## gaseous Ta(NEt)Br3, name: tribromo(ethylimido)tantalum
ωB97M-V without VV10//ωB97X-D3(BJ) results
μ: 2.08 D

## gaseous V(iPr)Cl3
PBE0-D3(BJ) results
electric dipole moment: 2.93 D
highest occupied molecular orbital eigenvalue, ε_HOMO: -7.48 eV
theoretical HOMO-LUMO energy gap: 3.73 eV
zero-point correction: 252.2 kJ/mol
standard-state entropy at 298 K: 443 J/(mol K)
harmonic IR peak position of the most intense band: 482 1/cm

## La–Os pair (neutral atoms, isolated), lowest electronic state found, positive if the Os end is positive
scalar-relativistic r2SCAN results
dipole moment at R = 1.5 Å: -5.40 D
dipole moment at R = 1.6 Å: -5.57 D
dipole moment at R = 1.8 Å: -5.78 D
dipole moment at R = 2 Å: -6.09 D

## Sr–Mo pair (neutral atoms, isolated), lowest electronic state found, positive if the Mo end is positive
scalar-relativistic r2SCAN results
dipole moment at R = 0.8 Å: -0.69 D
dipole moment at R = 0.9 Å: 0.08 D
dipole moment at R = 1 Å: -0.20 D
dipole moment at R = 1.1 Å: -0.08 D
dipole moment at R = 1.2 Å: 0.05 D
dipole moment at R = 1.3 Å: 0.08 D

## gaseous GaMe(PH3), name: methyl(phosphine)gallium
ωB97M-V without VV10//ωB97X-D3(BJ) results
μ: 1.85 D

## B–Cs pair (neutral atoms, isolated), lowest electronic state found, positive if the Cs end is positive
scalar-relativistic r2SCAN results
dipole moment at R = 2 Å: 6.60 D
dipole moment at R = 2.2 Å: 6.90 D
dipole moment at R = 2.4 Å: 7.45 D

## gaseous SiMe(OMe), name: methoxo(methyl)silicon
ωB97M-V without VV10//ωB97X-D3(BJ) results
μ: 0.67 D

## gaseous HOCO, name: hydroxyformyl radical
ωB97M-V without VV10//ωB97X-D3(BJ) results
μ: 1.96 D

## gaseous MoO(OOH)Cl3
ωB97X-D3(BJ) results
dipole moment μ: 3.00 D

## gaseous SiFClI2, name: chlorofluorodiiodosilane
ωB97M-V without VV10//ωB97X-D3(BJ) results
μ: 0.91 D

## gaseous cyclo[NHSiH2NHSiH2]
ωB97X-D3(BJ) results
remark: a structure keeps a stray imaginary mode
dipole moment μ: 0.00 D

## gaseous SiCl3N(CH3)2
PBE0-D3(BJ) results
dipole moment μ: 2.53 D
orbital energy of the HOMO, ε_HOMO: -7.22 eV
theoretical HOMO–LUMO energy gap: 6.89 eV
vibrational zero-point energy: 233.0 kJ/mol
Sm° (T = 298 K): 412 J/(mol K)

## gaseous BCl2(NEt2), name: dichloro(diethylamino)borane
ωB97M-V without VV10//ωB97X-D3(BJ) results
μ: 3.21 D

## He–Cu pair (neutral atoms, isolated), lowest electronic state found, positive if the Cu end is positive
scalar-relativistic r2SCAN results
dipole moment at R = 0.6 Å: -1.38 D
dipole moment at R = 0.7 Å: -1.71 D
dipole moment at R = 0.8 Å: -2.00 D
dipole moment at R = 0.9 Å: -2.21 D
dipole moment at R = 1 Å: -2.33 D
dipole moment at R = 1.1 Å: -2.39 D

## gaseous InC4H12Sb, the monomer of In3(C2H6Sb)3(Me)6 (C2H6Sb has SMILES [CH3][Sb-][CH3]), from the crystal with space group P21/c, 4 formula units per primitive cell
rev-vdW-DF2 results
dipole moment μ: 0.61 D

## gaseous AlH3(thf), name: trihydrido(tetrahydrofuran)aluminium
ωB97M-V without VV10//ωB97X-D3(BJ) results
μ: 5.97 D